[BEEF-vdW] InOPZn [Pmc2_1, #26]: density of states N(E) averaged over approximately E_F ± 0.4 eV = 0.094 states/eV per atom
[HSEsol] CoNiSi2 [P2_1/m, #11], superlattice, 1/1 stacking: density of states N(E) averaged over approximately E_F ± 0.4 eV = 0.186 states/eV per atom